First-principles data

According to r2SCAN meta-GGA, Cs2SrPa2O7 (space group I4/mmm) has an O 2p PDOS per atom integrated over occupied states of 4.8 and a centre of gravity of the occupied O 2p states with respect to the top of the valence band of -1.90 eV.
At the r2SCAN+rVV10 level, Ba3SiI2 (space group Fddd) shows a Ba 5p PDOS per atom integrated over occupied states of 6.0, a centre of gravity of the occupied Ba 5p states with respect to the top of the valence band of -14.00 eV, a Si 3p PDOS per atom integrated over occupied states of 4.5, a centre of gravity of the occupied Si 3p states with respect to the top of the valence band of -0.44 eV, an I 5p PDOS per atom integrated over occupied states of 5.7 and a centre of gravity of the occupied I 5p states with respect to the top of the valence band of -4.64 eV.
According to r2SCAN meta-GGA, MgAgGa (space group P-6m2) has an Ag 4d PDOS per atom integrated over occupied states of 9.8, an occupied Ag 4d band center relative to the Fermi level of -5.65 eV, a Ga 4s PDOS per atom integrated over occupied states of 1.5, an occupied Ga 4s band center relative to the Fermi level of -6.54 eV, a Ga 4p PDOS per atom integrated over occupied states of 3.0 and an occupied Ga 4p band center relative to the Fermi level of -3.12 eV.
According to r2SCAN meta-GGA, La2PdGa2 (space group C2/m) has a Ga 4s PDOS per atom integrated over occupied states of 1.1, an occupied Ga 4s band center relative to the Fermi level of -6.23 eV, a Ga 4p PDOS per atom integrated over occupied states of 2.1 and an occupied Ga 4p band center relative to the Fermi level of -2.00 eV.
At the r2SCAN meta-GGA level, RaCaSn (space group Pnma) shows a Sn 5s PDOS per atom integrated over occupied states of 1.7, a centre of gravity of the occupied Sn 5s states with respect to the top of the valence band of -6.22 eV, a Sn 5p PDOS per atom integrated over occupied states of 4.5 and a centre of gravity of the occupied Sn 5p states with respect to the top of the valence band of -0.80 eV.
According to r2SCAN meta-GGA, CuAgAu (space group C2/m) has a Cu 3d PDOS per atom integrated over occupied states of 9.8, an occupied Cu 3d band center relative to the Fermi level of -2.55 eV, an Ag 4d PDOS per atom integrated over occupied states of 9.9, an occupied Ag 4d band center relative to the Fermi level of -4.81 eV, an Au 5d PDOS per atom integrated over occupied states of 9.8 and an occupied Au 5d band center relative to the Fermi level of -4.69 eV.
At the r2SCAN meta-GGA level, GdCu6 (space group Pnma) shows a Gd 5d PDOS per atom integrated over occupied states of 2.5, an occupied Gd 5d band center relative to the Fermi level of -2.83 eV, a Gd 4f PDOS per atom integrated over occupied states of 7.1, an occupied Gd 4f band center relative to the Fermi level of -5.25 eV, a Cu 3d PDOS per atom integrated over occupied states of 9.8 and an occupied Cu 3d band center relative to the Fermi level of -3.09 eV.
According to r2SCAN+rVV10, C10H8Br2CdN2 (space group Pban) has a N 2p PDOS per atom integrated over occupied states of 3.6, a centre of gravity of the occupied N 2p states with respect to the top of the valence band of -4.41 eV, a H 1s PDOS per atom integrated over occupied states of 0.7, a centre of gravity of the occupied H 1s states with respect to the top of the valence band of -5.98 eV, a Cd 4d PDOS per atom integrated over occupied states of 10 and a centre of gravity of the occupied Cd 4d states with respect to the top of the valence band of -6.76 eV.
At the r2SCAN meta-GGA level, Zr3Co (space group I-42m) shows a Zr 4d PDOS per atom integrated over occupied states of 3.1, an occupied Zr 4d band center relative to the Fermi level of -1.60 eV, a Co 3d PDOS per atom integrated over occupied states of 7.9 and an occupied Co 3d band center relative to the Fermi level of -1.97 eV.
According to r2SCAN meta-GGA, ScHf2NbN4 (space group P2/m) has a N 2p PDOS per atom integrated over occupied states of 4.2 and an occupied N 2p band center relative to the Fermi level of -5.54 eV.
According to r2SCAN+U+rVV10, RbTlMnCl4 (space group P21/m) has a Rb 4p PDOS per atom integrated over occupied states of 6.0, a centre of gravity of the occupied Rb 4p states with respect to the top of the valence band of -9.22 eV, a Tl 6s PDOS per atom integrated over occupied states of 2.0, a centre of gravity of the occupied Tl 6s states with respect to the top of the valence band of -3.04 eV, a Tl 6p PDOS per atom integrated over occupied states of 0.7 and a Mn 3d PDOS per atom integrated over occupied states of 5.2.
At the r2SCAN+rVV10 level, Ni(NH3)4(SCN)2 (space group C2/m) shows a Ni 3d PDOS per atom integrated over occupied states of 8.3, a centre of gravity of the occupied Ni 3d states with respect to the top of the valence band of -1.50 eV, a C 2p PDOS per atom integrated over occupied states of 2.1, a centre of gravity of the occupied C 2p states with respect to the top of the valence band of -4.61 eV, a N 2p PDOS per atom integrated over occupied states of 4.1 and a centre of gravity of the occupied N 2p states with respect to the top of the valence band of -5.50 eV.
According to r2SCAN meta-GGA, TlAg2ScF6 (space group R-3) has a Sc 3d PDOS per atom integrated over occupied states of 1.0, a centre of gravity of the occupied Sc 3d states with respect to the top of the valence band of -4.01 eV, a F 2p PDOS per atom integrated over occupied states of 5.6 and a centre of gravity of the occupied F 2p states with respect to the top of the valence band of -3.39 eV.
According to r2SCAN meta-GGA, La2Zn4Al3Sn (space group P-4m2) has an Al 3p PDOS per atom integrated over occupied states of 2.7, an occupied Al 3p band center relative to the Fermi level of -2.71 eV, a Sn 5s PDOS per atom integrated over occupied states of 1.4, an occupied Sn 5s band center relative to the Fermi level of -7.94 eV, a Sn 5p PDOS per atom integrated over occupied states of 3.1 and an occupied Sn 5p band center relative to the Fermi level of -3.49 eV.
According to r2SCAN+rVV10, Ra2VSe4 (space group P21/m) has a V 3d PDOS per atom integrated over occupied states of 3.7, a centre of gravity of the occupied V 3d states with respect to the top of the valence band of -2.52 eV, a Se 4p PDOS per atom integrated over occupied states of 5.0 and a centre of gravity of the occupied Se 4p states with respect to the top of the valence band of -2.65 eV.
At the r2SCAN+rVV10 level, Fr2Cu2TiTe4 (space group C222) shows a Cu 3d PDOS per atom integrated over occupied states of 9.8, a centre of gravity of the occupied Cu 3d states with respect to the top of the valence band of -2.07 eV, a Ti 3d PDOS per atom integrated over occupied states of 2.9, a centre of gravity of the occupied Ti 3d states with respect to the top of the valence band of -1.73 eV, a Te 5s PDOS per atom integrated over occupied states of 1.8 and a centre of gravity of the occupied Te 5s states with respect to the top of the valence band of -10.86 eV.